DFT results

Mn at the Hf position in baddeleyite-type hafnia (charge -2, spin 5/2, about C1 symmetry, nucleus: O with 3 Hf at 2.10 to 2.19 Å and 1 Mn at 2.22 Å, 2.22 Å from the atom with the most spin, mean of 2 alike) was studied in r2SCAN on HSE06 geometries (remark: in a test radical the isotropic part was over 25% off the all-electron value), where its ¹⁷O A_iso equals -7.18 MHz and its anisotropic part b of the ¹⁷O hyperfine interaction (A∥ = a_iso + 2b) equals -0.99 MHz.

Within HSE06, Ga on Si's site in alpha-quartz SiO2 in P3221 (charge 0, spin 1/2, about C1 symmetry, nucleus: O with 1 Si at 1.60 Å and 1 Ga at 1.77 Å, 2.79 Å from the atom with the most spin) (remark: HSE06, which gave the structure, may spread the hole too far) is found to have a ¹⁷O A_iso of -8.56 MHz, an anisotropic part b of the ¹⁷O hyperfine interaction (A∥ = a_iso + 2b) of -7.63 MHz, a ¹⁷O nuclear quadrupole coupling e²Qq/h of -4.92 MHz, a η of 0.27, a Voronoi spin population of the atom of 0.042 electrons and a s contribution to the site's PAW-sphere spin magnetisation of 0.001 electrons.

A vacancy on the O sublattice adjacent to a vacancy on the Al sublattice in theta-aluminum oxide in C2/m (charge +1, spin 1, on the Al site with 4 O at a mean 1.77 Å and the O site with 3 Al at a mean 1.83 Å, about C1 symmetry, nucleus: O with 4 Al at 1.80 to 2.03 Å, 2.63 Å from the atom with the most spin) was studied in PBEsol on HSE06 geometries, where its ¹⁷O A_iso equals -2.30 MHz, its anisotropic part b of the ¹⁷O hyperfine interaction (A∥ = a_iso + 2b) equals -3.72 MHz, its ¹⁷O nuclear quadrupole coupling e²Qq/h equals -0.84 MHz and its Voronoi spin population of the atom equals 0.043 electrons.

A vacancy on the Zr sublattice adjacent to a vacancy on the O sublattice in monoclinic zirconium dioxide in P21/c (charge -3, spin 1/2, on the O site with 3 Zr at a mean 2.09 Å, about C1 symmetry, nucleus: O with 4 Zr at 2.11 to 2.30 Å, 2.11 Å from the atom with the most spin) was studied in DD-PBE0 on HSE06 geometries, where its ¹⁷O A_iso equals -3.46 MHz, its anisotropic part b of the ¹⁷O hyperfine interaction (A∥ = a_iso + 2b) equals -1.86 MHz, its ¹⁷O nuclear quadrupole coupling e²Qq/h equals -0.86 MHz and its Voronoi spin population of the atom equals 0.013 electrons.

Se at the O position in B4 zinc oxide (charge +1, spin 1/2, about C1 symmetry, nucleus: O with 4 Zn at 1.92 to 2.00 Å, 3.25 Å from the atom with the most spin) was studied in DD-PBE0 on HSE06 geometries, where its ¹⁷O A_iso equals -8.57 MHz, its anisotropic part b of the ¹⁷O hyperfine interaction (A∥ = a_iso + 2b) equals -9.15 MHz, its ¹⁷O nuclear quadrupole coupling e²Qq/h equals -1.17 MHz and its Voronoi spin population of the atom equals 0.053 electrons.

Within HSE06, La at the Zr position in HfZrO4 (HZO) in Pc (polar orthorhombic phase, Hf and Zr in alternate (001) planes, charge +1, spin 1, about C1 symmetry, nucleus: O with 1 Zr at 2.02 Å, 1 Hf at 2.13 Å, 1 O at 2.31 Å and 1 La at 2.51 Å, 2.31 Å from the atom with the most spin) (remark: a lower, rearranged state exists; the defect's images may have set the spin's place) is found to have a ¹⁷O A_iso of -22.1 MHz, an anisotropic part b of the ¹⁷O hyperfine interaction (A∥ = a_iso + 2b) of -28.6 MHz, a ¹⁷O nuclear quadrupole coupling e²Qq/h of -5.75 MHz, a η of 0.53, a Voronoi spin population of the atom of 0.351 electrons and a s contribution to the site's PAW-sphere spin magnetisation of 0.008 electrons.

Within r2SCAN on HSE06 geometries, Y at the In position in cubic indium(III) oxide (charge +1, spin 1/2, on the In site with 6 O at a mean 2.19 Å, about C2 symmetry, nucleus: O with 3 In at 2.15 to 2.26 Å, with the most spin, mean of 2 alike) (remark: in a test radical the isotropic part was over 25% off the all-electron value) is found to have a ¹⁷O A_iso of -60.6 MHz and an anisotropic part b of the ¹⁷O hyperfine interaction (A∥ = a_iso + 2b) of -66.1 MHz.

Within PBEsol on HSE06 geometries, a vacancy on the N sublattice adjacent to O at the N position in β-silicon nitride in P63/m (charge +1, spin 1/2, on the N site with 3 Si at a mean 1.73 Å and the N site with 3 Si at a mean 1.74 Å, about Cs symmetry, nucleus: O with 2 Si at 1.68 Å, part of the defect, 2.38 Å from the atom with the most spin) (remark: this charge is never the stable one) is found to have a ¹⁷O A_iso of -35.3 MHz, an anisotropic part b of the ¹⁷O hyperfine interaction (A∥ = a_iso + 2b) of -3.82 MHz, a ¹⁷O nuclear quadrupole coupling e²Qq/h of 4.91 MHz and a Voronoi spin population of the atom of 0.037 electrons.

N at the O position in cubic yttria in Ia-3 (charge 0, spin 1/2, about C1 symmetry, nucleus: O with 4 Y at 2.26 to 2.33 Å, 3.04 Å from the atom with the most spin) was studied in r2SCAN on HSE06 geometries (remark: in a test radical the isotropic part was over 25% off the all-electron value), where its ¹⁷O A_iso equals -10.7 MHz and its anisotropic part b of the ¹⁷O hyperfine interaction (A∥ = a_iso + 2b) equals -5.61 MHz.

A vacancy on the In sublattice adjacent to Hf at the In position in InGaZnO4 (IGZO) in P2/m (Ga and Zn ordered in rows, charge -1, spin 1/2, on the In site with 6 O at a mean 2.19 Å and the In site with 6 O at a mean 2.19 Å, about C1 symmetry, nucleus: O with 1 Zn at 2.02 Å and 2 In at 2.23 Å, with the most spin) was studied in PBEsol on HSE06 geometries, where its ¹⁷O A_iso equals -20.7 MHz, its anisotropic part b of the ¹⁷O hyperfine interaction (A∥ = a_iso + 2b) equals -81.6 MHz, its ¹⁷O nuclear quadrupole coupling e²Qq/h equals -7.87 MHz and its Voronoi spin population of the atom equals 0.572 electrons.

Within DD-PBE0 on HSE06 geometries, N in an interstitial position in monoclinic gallium(III) oxide (charge 0, spin 1/2, about C1 symmetry, nucleus: O with 3 Ga at 1.83 to 1.97 Å, 3.63 Å from the atom with the most spin) is found to have a ¹⁷O A_iso of -8.35 MHz, an anisotropic part b of the ¹⁷O hyperfine interaction (A∥ = a_iso + 2b) of -1.98 MHz, a ¹⁷O nuclear quadrupole coupling e²Qq/h of 4.85 MHz and a Voronoi spin population of the atom of 0.011 electrons.

H in an interstitial position adjacent to a vacancy on the Mg sublattice in periclase (magnesium oxide) (charge +1, spin 1, about Cs symmetry, nucleus: O with 6 Mg at 2.08 to 2.14 Å, 2.94 Å from the atom with the most spin, mean of 4 alike) was studied in HSE06 (remark: HSE06, which gave the structure, may spread the hole too far), where its ¹⁷O A_iso equals -1.00 MHz, its anisotropic part b of the ¹⁷O hyperfine interaction (A∥ = a_iso + 2b) equals -2.56 MHz, its ¹⁷O nuclear quadrupole coupling e²Qq/h equals -0.72 MHz, its η equals 0.57, its Voronoi spin population of the atom equals 0.028 electrons and its s contribution to the site's PAW-sphere spin magnetisation equals 0.001 electrons.